First-principles data

When Ag₂BaSe₄Ti (I222, #23) is calculated with HSE, the calculated smallest direct gap is 0.804 eV.

We ran PBE+D3(BJ) on Hf₂S₈TiZr (P2/m, #10) (+1.5% [010] uniaxial strain) and found that its calculated band gap is 0.38 eV.

When BN (F-43m) (+2% biaxial strain in the (001) plane) is calculated with GGA-PBE, the density is 3.357 g/cm³, the mean distance to the nearest neighbour is 1.586 Å, the shortest distance from N to its first shell of neighbours is 1.586 Å, the longest distance from N to its first shell of neighbours is 1.586 Å and the strain normal to the (001) plane is -0.866 %. Measurements on unstrained BN (cubic, F-43m) find a density of 3.49 g/cm³ (polycrystal, compact pressed at 2440 C, no residual graphitic BN, water immersion).

When CrGa₄ (Immm, #71) is calculated with PET-OMat-S (machine-learned potential) (remark: not the ground state; without LO-TO splitting), the highest zone-center phonon frequency is 255 cm-1.

We ran Tersoff (force field) on GeSi (Cm, #8) (+1.2% [010] uniaxial strain) and found that its energy relative to the unstrained cell is 1.389 meV/atom and its uniaxial stress, positive in tension is 1.742 GPa.

We ran HSE03 on SrZrO3 (Imma) and found that its calculated band gap is 4.91 eV.

When MgCd2Zn2O5 (C2/m) (-0.75% uniaxial strain along [100]) is calculated with GGA-PBE, the volume is 11.5 Å³/atom.

We ran r²SCAN on Ti6BC3 (Amm2) (on the lattice of Mo6BC3) and found that its mean distance to the nearest neighbour is 2.238 Å and its mean distance from the Ti site to its first shell of neighbours is 2.424 Å.